Computed values

Formula; Space group; Case; Theory; Remark; Result; expt.
Mg6Bi2N; Fm-3m; neutral magnesium on the bismuth site, 36-atom simulation cell, with respect to the elemental phases; r2SCAN meta-GGA; -; formation energy 0.62 eV; -
YZr5In6; Immm; -; SevenNet-l3i5 (machine-learned potential); -; "shear modulus (VRH average) 25.34 GPa; Hill-averaged Young's modulus 69.69 GPa; Poisson's ratio νH in the Hill approximation 0.375; polycrystalline longitudinal sound velocity 4.119 km/s; vt (polycrystal) 1.842 km/s; elastic-constant Debye temperature TD 218.0 K"; -
VCo2Si3; R3m; Fe substituting for Co (next to 5 Si and 3 V), 1 in 8; AM05; doubtful: it includes the strain energy of another functional's geometry; substitution energy E_sub 0.44 eV; -
VPt3S2Se6; -; sheet; r2SCAN meta-GGA; -; conduction band minimum below the vacuum level 5.09 eV; -
Rb2OsO2F4; C2/m; -; SevenNet-0 (machine-learned potential); -; elastic-constant Debye temperature TD 184.7 K; -
AuCu2 (110) surface; I4/mmm; 6.5-Å-thick slab; r2SCAN meta-GGA; -; workfunction 4.88 eV; -
Rh4InSe8; F-43m; (001) surface, 5.3 Å film; r2SCAN meta-GGA; -; workfunction 5.07 eV; -
Cu2V2O7; Fdd2; -; r2SCAN meta-GGA; not the ground state; magnetization M 0.18 μB/atom; -
ordered In0.5Ga0.5P0.75As0.25; Cm; substitutional aluminum impurity at the indium site (next to 4 P), site fraction 1/8; HSE06 hybrid DFT; doubtful: it includes the strain energy of another functional's geometry; substitution energy E_sub -0.79 eV; -
BaNiCu2; R-3m; substitutional zinc impurity at the copper site, site fraction 1/16; r2SCAN+rVV10; -; density of electronic states g(E) within roughly 0.4 eV on either side of the Fermi level 0.606 states/eV per atom; -
TiV2C; Cmcm; -; SevenNet-0 (machine-learned potential); -; volume per atom 11.6 Å^3/atom; -
Mg2AgInTe4; I-42m; substitutional lead impurity at the indium site, site fraction 1/5; DD-PBE0; -; "theoretical maximum gap around the Fermi energy 0.837 eV; total spin moment ms of the cell 1 μB; maximum spin magnetic moment on a single atom 0.139 μB"; -
Ba2MgO3; C2/c; (001) surface, 18.7 Å film; HISS; -; ionisation energy 5.43 eV; -
Ce2Pt2In; P4/mbm; -; r2SCAN meta-GGA; doubtful: the average over energy may be far from the value at the Fermi level itself, and can even change the other way; density of electronic states g(E) within roughly 0.4 eV on either side of the Fermi level 2.724 states/eV per atom; -
HfNbN2; P-6m2; neutral Nb-on-Hf antisite (site 1 of 2), 48-atom cell; r2SCAN meta-GGA; -; "average outward movement of the atoms coordinating the defect site -0.003 Å; greatest distance moved by any host atom 0.015 Å"; -
ordered SrHf0.5Zr0.5O3; P4/m; -; DFT (PBEsol); doubtful: the cell and its end members may not have kept one structure; alloy formation enthalpy from the Pmc21 parent compounds SrZrO3 and SrHfO3 0.601 meV atom⁻¹; -
CsTl2NbSe4; I-42m; -; HSE06 hybrid DFT; -; "mass density 5.579 g/cm3; average distance from each atom to its closest neighbor 2.766 Å; unit-cell edge length a 8.003 Å; unit-cell edge length c 8.834 Å; ⟨dNN⟩ for Se 2.396 Å"; -
CoPd2Ni5; Immm; (001) surface, 15.0 Å film; r2SCAN meta-GGA; -; magnetization M 0.79 μB/atom; -
Y3IrAl3SnGe; P3; neutral vacant yttrium site, 27-atom simulation cell, with respect to the elemental phases; r2SCAN meta-GGA; -; formation energy 3.05 eV; -
ordered Cd0.75Hg0.25Se0.25Te0.75 (010) surface; Cm; 11.3-Å-thick slab; DFT (PBEsol); -; theoretical energy gap 0.93 eV; -
TaTi2Sn2Se10; C2/m; two-dimensional crystal, layer count 1; r2SCAN+D3(BJ); -; ΔHf -0.75 eV atom⁻¹; -
B1 chromium nitride; -; substitutional zinc impurity at the chromium site, site fraction 1/16; PBEsol+DMFT; not the ground state; "largest long-lived d-shell local moment in the paramagnetic state 2.734 μB; max. instantaneous d moment 2.971 μB"; -
Zr3SSe5; P31m; two-dimensional crystal, 2 layers thick; PET-MAD-S 1.6+D3(BJ) (machine-learned potential); -; cleaving energy 0.35 J m⁻²; -
Zr2CoZn; P4/mmm; neutral zinc on the cobalt site, 32-atom simulation cell, with respect to the elemental phases; PET-OMat-S (machine-learned potential); -; formation energy 0.21 eV; -
Rb5H3Cl2; C2/m; -; DFT (PBEsol); -; theoretical energy gap 2.97 eV; -
Y6SiTe3S2 (010) surface; C2/m; 12.2-Å-thick slab; HSE06 hybrid DFT; -; workfunction 2.65 eV; -
Ru3PtNi2; Pmma; -; HSE06 hybrid DFT; -; density of electronic states g(E) within roughly 0.4 eV on either side of the Fermi level 0.908 states/eV per atom; -
BaNi2Al9; P6/mmm; Zn substituting for Ni, 1 in 4; TM; -; density of electronic states g(E) within roughly 0.4 eV on either side of the Fermi level 0.414 states/eV per atom; -
SrRhO6I; P312; neutral fluorine interstitial defect, 27-atom simulation cell, with respect to the elemental phases; r2SCAN+rVV10; doubtful: it includes the strain energy of another functional's geometry; formation energy -0.55 eV; -
V2Mo; -; (110) slab, thickness of about 11 Å, with substitution of the outermost V by Nb; DFT (PBEsol); -; theoretical energy gap 0.00 eV; -
ruthenium dioxide (RuO2); P4_2/mnm; (110) surface, 9.5-Å-thick slab; r2SCAN meta-GGA; -; workfunction 5.43 eV; RuO2 (tetragonal, P42/mnm): work function 5.2 eV
Fe6Co (11-20) surface; R-3; 15.7-Å-thick slab; DFT (PBEsol); -; workfunction 4.45 eV; -